Computed values

Crystal  System  Theory  Remark  Transition level above valence band of 4H-SiC (-1/-2) [eV]
interstitial O near SiO$_{2}$ on the (0001) and (000-1) faces of 4H-SiC  Si-face 4H-SiC(0001)/SiO$_{2}$ interface 1, 4.6 Å on the 4H-SiC side, 1 C + 1 Si coordination for charge 0, 3 Si coordination for charge -2  HISS  one site in one model; a metastable level in HSE06; a charge may be bound only by the small cell; the same calculation in HSE06 missed its lab check  2.66